Simulation summary

We ran PBEsol on the (100) surface of RuRh2Pt (I-4m2, #119) (9.5 Å slab) and found that its E_surf is 2.88 J/m². We ran PBEsol on a zinc-for-cobalt substitution in Mn2Fe3Co (P3m1, #156) (1 of 6 replaced) and found that its mean density of states in a window of roughly ±0.4 eV centred on EF is 1.161 states/eV per atom, its spin polarization P close to the Fermi level is 49.89 %, its total magnetic moment per cell is 63.94 Bohr magnetons and its largest on-site spin moment is 2.411 Bohr magnetons. When Ni2CuAl2 (R3m, #160) is calculated with PBEsol, the atomic volume is 12.1 A^3/atom. When the (100) surface of Pb3Sn2SSe4 (I4/mmm) (4.2 Å film) is calculated with r2SCAN, the E_surf is 0.18 J/m². When the (11-20) surface of LaPd2Ga (R-3m, #166) (13.1 Å slab) is calculated with r2SCAN, the WF is 3.70 eV. When the neutral oxygen vacancy in MgMnTeO6 (P312, #149) (27-atom supercell) is calculated with EV93 (remark: not the ground state), the total magnetic moment per cell is 8.996 Bohr magnetons and the largest on-site spin moment is 2.949 Bohr magnetons. We ran PBEsol on La4Ir8Si7Ge (I-42m) and found that its mean density of states in a window of roughly ±0.4 eV centred on EF is 0.539 states/eV per atom and its enthalpy of mixing ΔH_mix from the P4/nmm end members LaIr2Ge2 and LaIr2Si2 is -2.190 meV atom⁻¹. We ran HSE06+D3 on a two-dimensional (2D) nanosheet of ZrSnS3Se (Pmn2_1, #31) (1 ML) and found that its computed band gap is 0.97 eV. We ran r2SCAN on the (001) surface of Ru5Pt4 (I4/mmm, #139) (3.8 Å slab) and found that its average nearest-neighbour interatomic distance is 2.508 angstrom, its film thickness (nucleus to nucleus) is 2.092 angstrom and its shortest interatomic distance d_min is 2.438 angstrom. We ran mBEEF on the (001) surface of SrPt2As2 (P2_1/c, #14) (13.3 Å slab) and found that its computed band gap is 0.00 eV. Experiment gives bulk SrPt2As2 (incommensurate orthorhombic variant of CaBe2Ge2 type) a band gap of 0 eV (a metal, no gap). When a lutetium-for-yttrium substitution (18-fold site) in YPd3AuB (P6/mmm, #191) (1 of 6 replaced) is calculated with r2SCAN, the lattice parameter a is 5.449 angstrom, the unit-cell parameter c is 7.592 angstrom, the doped-site bond distance d_avg, averaged over the 18 nearest neighbours is 3.102 angstrom and the relative change in mean atomic volume is -0.244 %. When the (001) surface of TlTaSe3 (Pnma, #62) (14.7 Å slab) is calculated with PBEsol, the computed lowest direct band-gap energy E_dir is 0.278 eV.